DFT results

We ran HSE on La/V co-substituted Pca2₁ HfO2 (La on 6.25% of cation sites, V on 6.25% of cation sites) (mechanically free, single Hf28La2V2O64 SQS, monodomain, long axis as 1, polarization as 3, sign of P taken from the fluorite reference) (remark: not checked against measurements; functionals disagree widely) and found that its effective piezoelectric coefficient d33,f of a clamped film along c is -2.04 pm/V.

We ran GGA-PBEsol on polar orthorhombic (Pca21) ZrO2 with Nd on 6.25% of the cation sites and compensating vacancies on 1.56% of the O sites ((111) film at +2% biaxial strain, one quasi-random Zr30Nd2O63 cell, single domain, axis 1 the long one and 3 along the polarization as counted from fluorite) (remark: not checked against measurements) and found that its substrate-clamped piezoelectric constant d33,f in the out-of-plane direction is 0.06 pm/V.

We ran LDA on Lu-doped polar orthorhombic HfO2 (Pca2₁) with Lu on 6.25% of cation sites and charge-compensating vacancies on 1.56% of O sites (biaxially strained (0%) (111) film, one Hf30Lu2O63 special quasi-random supercell, monodomain state, direction 1 the long axis and direction 3 the polar axis, with P measured from fluorite) (remark: not checked against measurements) and found that its substrate-clamped piezoelectric constant d33,f in the out-of-plane direction is -1.21 pm/V.

We ran r2SCAN+rVV10 on polar orthorhombic (Pca21) HfO2 with Si on 6.25% of the cation sites and Sn on 6.25% of the cation sites (stress-free, one quasi-random Hf28Si2Sn2O64 cell, single domain, axis 1 the long one and 3 along the polarization as counted from fluorite) (remark: not checked against measurements; the polar phase is strongly distorted) and found that its effective piezoelectric coefficient d33,f of a clamped film along c is -8.14 pm/V.

We ran r²SCAN on Y/V co-substituted Pca2₁ Hf0.5Zr0.5O2 (Y on 9.38% of cation sites, V on 9.38% of cation sites) (mechanically free, single Hf13Zr13Y3V3O64 SQS, monodomain, long axis as 1, polarization as 3, sign of P taken from the fluorite reference) (remark: not checked against measurements; the polar phase is strongly distorted; functionals disagree widely) and found that its effective piezoelectric coefficient d33,f of a clamped film along c is -8.03 pm/V.

When wurtzite-structure ZnO with 8.33% of its cation sites occupied by Cd (single-domain (0001) epitaxial film, 0% biaxial strain, alloy modeled by one Zn44Cd4O48 SQS) is calculated with r²SCAN (remark: the same calculation in r2SCAN+rVV10 missed its lab check), the substrate-clamped piezoelectric constant d33,f in the out-of-plane direction is 6.28 pm/V.